Simulation summary

[HSE06] wurtzite gallium mononitride [P6₃mc], Cd–Ga complex (Cd_{Ga}–Gaᵢ), charge +1, spin 1/2, about Cs symmetry, nucleus: Ga with 3 N at 1.93 to 2.02 Å, 1 Cd at 2.43 Å and 5 Ga at 2.46 to 2.60 Å, part of the defect and with the most spin (remark: this charge is never the stable one): CQ(⁶⁹Ga) = -21.4 MHz, quadrupolar asymmetry parameter ηQ = 0.70, net unpaired spin inside the atomic Voronoi polyhedron = 0.330 electrons, local s-channel spin population (PAW-sphere projection) = 0.206 electrons, p contribution to the site's PAW-sphere spin magnetisation = 0.103 electrons
[HSE06 on r2SCAN geometries] amorphous In-Ga-Zn-O (In:Ga:Zn = 4:1:1), Ga atom (bonded to 4 O at 1.82 to 1.89 Å) (the higher in coupling of 2 such), quenched, defect-free, sample ID 7 (remark: such values missed their lab check; a learned potential made the glass): ⁷¹Ga QCC (C_Q) = 13.5 MHz
[RPBE ΔSCF on r2SCAN+rVV10 geometries] bare (0001)-oriented cobalt surface, C atom (bonded to H and 2 C, and to 3 Co of the surface) of intact adsorbed CoCp2, adsorption density 1.19 nm⁻² (remark: not checked against measurements; partly dissociated, with a bond stretched by over 18%; at best metastable, as a reacted form is lower): EB(C 1s) + Φ(adsorbate-free surface) − EB(C 1s of C bonded to 4 H in gas-phase CH₄) = -1.49 eV
[r2SCAN+rVV10] non-crystalline Zr₂Al₂O₇, reaction Zr-O + H2 → Zr-H + H-O of one molecule with one Zr-O bond, saddle-point configuration, typical Zr–O bond 2.16 Å, attacked Zr with 6 O, leaving O bonded to 1 Al and 2 Zr, angles to the bond 117° and 125° (remark: a learned potential made the glass; other bonds change too; the attacked bond doesn't fully break): imaginary wavenumber ν̃‡ with the spectator glass atoms fixed = 223 cm⁻¹, Zr–O distance (attacked atom to leaving atom) = 2.34 Å, Zr···H separation of the attacked centre and the guest molecule's attacking atom = 2.68 Å, distance between the molecule's attacking and transferred hydrogen atoms = 1.00 Å, interatomic distance between the departing O and the migrating H = 1.15 Å
[r2SCAN with a full core hole] amorphous In-Ga-Zn oxide (In:Ga:Zn = 2:3:1), O atom (neighbours Ga at 1.88 Å (which has 4 O), Zn at 1.94 Å (4 O), In at 2.33 Å (5 O); 1.53 Å from the defect) at an O vacancy (charge +2; the missing O was bonded to 2 In, 1 Ga and 1 Zn; nearest metals Ga at 1.7 Å, Zn at 2.1 Å, In at 2.4 Å, In at 2.5 Å and In at 3.5 Å), 1 eV broadening, energy scale calibrated to ZnO's measured peak (remark: such values missed their lab check; a learned potential made the glass; includes a lasting rearrangement of the glass): O K-edge absorption onset at a cross section of 0.25 Mb = 531.69 eV, O K-edge absorption centroid position in the 528–548 eV window = 537.90 eV, O K-edge absorption peak energy (single peak) = 534.4 eV
[harmonic transition-state theory on r2SCAN+rVV10//rev-vdW-DF2] bond scission SiCl₄* → SiCl₃* + Cl* on the δ-Ni₂Si(100) slab (b < a < c) terminated in Ni and precovered with 22.9 Ni per nm², surface cell area 1.05 nm² (remark: the same calculation in rev-vdW-DF2 missed its lab check on clean surfaces' barriers; may include the slab's own magnetism; the saddle is mainly another motion than the bond's breaking; may be too fast, as any rise to the separated fragments isn't counted; further bonds break past the saddle): base-10 logarithm of the forward reaction rate constant in s⁻¹ at 200 °C = 11.0, base-10 logarithm of the forward reaction rate constant in s⁻¹ at 300 °C = 11.2, base-10 logarithm of the forward reaction rate constant in s⁻¹ at 400 °C = 11.4, log10 of the probability of reaction per surface impingement from the gas at 300 °C = 0.0
[HSE06] 2H-MoS2 [P63/mmc], O on S's site next to Se on S's site, 2H polytype, at the measured lattice, charge 0, C1 symmetry: ⟨d(O–Mo)⟩ over 3 Mo neighbors of the defect O = 2.052 Å
[r2SCAN ΔSCF on r2SCAN+rVV10 geometries] bare (110)-oriented molybdenum surface, C atom (bonded to H and 2 C, and to 2 Mo of the surface; C-C 1.48 to 1.52 Å, C-surface Mo 2.24 to 2.61 Å) of intact adsorbed CoCp2, adsorption density 0.89 nm⁻² (remark: not checked against measurements; partly dissociated, with a bond stretched by over 18%): EB(C 1s) + Φ(adsorbate-free surface) − EB(C 1s of C bonded to 4 H in gas-phase CH₄) = -2.16 eV, C 1s binding-energy shift excluding final-state relaxation, with the pre-adsorption surface work function added (reference: C bonded to 4 H in gas-phase CH₄) = 2.19 eV, final-state (FS) term of the C 1s CLS (ref. C bound to 4 H in CH₄ gas, adsorbate-free surface WF added) = -4.35 eV
[transition-state theory on r2SCAN+rVV10] a single Ti adatom on Ag(100) (remark: this method missed its lab check on barriers): single-path hopping rate in the most favourable direction at 25 °C = 1800 s⁻¹, single-path hopping rate in the most favourable direction at 100 °C = 140000 s⁻¹, single-path hopping rate in the most favourable direction at 250 °C = 2e+07 s⁻¹, single-path hopping rate in the most favourable direction at 400 °C = 3.2e+08 s⁻¹
[DD-r2SCAN] 4H-carborundum, Si–F complex (Si_{C}–Fᵢ), quasi-cubic C site, spin moment 0 μB in charge state +3 and 1 μB in charge state +2 (remark: one charge is never the lowest (negative U); from an extrapolated curve; such values missed their lab check): relaxation energy in charge state +2, from the equilibrium geometry of charge state +3 = 1.49 eV, Huang-Rhys parameter for charge state +2, from the relaxed geometry of charge state +3 = 37
[rev-vdW-DF2] Si/Ti-terminated Ti₅Si₃(0001) with adsorbed CH₃CHCH₂ (remark: the program warned about an electronic state): nearest-neighbour C_ads–Ti_surf distance = 2.16 Å, nearest-neighbour H_ads–Ti_surf distance = 2.06 Å, length of the longest C-H bond within the adsorbed species = 1.14 Å, longest intra-adsorbate C-C bond length = 1.51 Å
[r2SCAN] Zr-doped Σ7 (321)[-111] symmetric tilt grain boundary in fcc Rh, solute on the Rh site 1.9 Å away from the interface plane, boundary area of 0.81 nm² per solute atom (remark: this method missed its lab check): impurity segregation energy with respect to the substitutional position in bulk Rh (negative = attractive) = -0.41 eV